| compound | space group | case | functional | remark | result | lab value |
|---|---|---|---|---|---|---|
| HfZrW$_{2}$C$_{4}$ | C2/m, #12 | - | PBEsol | - | lowest optical phonon at the zone centre (negative if imaginary) 81.70 cm⁻¹ | - |
| TiVRh$_{2}$ | P4/mmm, #123 | - | r2SCAN | - | volume 14.1 Å³/atom | - |
| NbPt8 | I4/mmm | neutral Pt vacancy (next to 1 Nb and 11 Pt), 27-atom cell, Pt-rich | MACE-MPA-0 (machine-learned potential) | - | formation energy 1.51 eV | - |
| TaTiP$_{2}$ | Pc, #7 | - | r2SCAN | - | mean distance from Ti to its 6 nearest neighbours 2.529 Å; mean distance from Ta to its 6 nearest neighbours 2.525 Å | - |
| Fe$_{6}$Co$_{2}$N | I4/mmm, #139 | (101) slab, 12.3 Å thick layer | PBEsol | - | net magnetic moment 1.94 μB/atom | - |
| CaMgS$_{2}$ | - | thin film exposing the (001) face, thickness: approx. 8 Å, indexing: ordered cell, substitution: Mn for outermost Mg | PBEsol | - | ionization energy 4.27 eV | - |
| ZnBi2O4 | C2/m | - | r2SCAN+rVV10 | - | volume 14.7 Å³/atom | - |
| ordered Mg$_{0.5}$Zn$_{0.5}$O | Pm, #6 | H at the O position (HO) (site 2 of 6), 1/16 substitution | MACE-MPA-0 (machine-learned potential) | - | substitution energy 5.18 eV | - |
| Li2HPS4 | P1 | - | SG4 | - | formation energy -0.62 eV/atom | - |
| TiNi4Al5 | P4/mmm | (110) surface, 8.0 Å film | HSE12s | - | work function 4.64 eV | - |
| RhAsS | P213 | (001) surface, 14.4 Å film | HSE06 | - | calculated band gap 0.90 eV | bulk RhAsS (phase not stated): band gap 1.2 eV |
| Mo$_{4}$AlS$_{8}$ | I-4m2, #119 | (001) slab, 9.7 Å thick layer | r2SCAN+D3(BJ) | doubtful: it includes the strain energy of another functional's geometry | surface energy 0.68 J/m2 | - |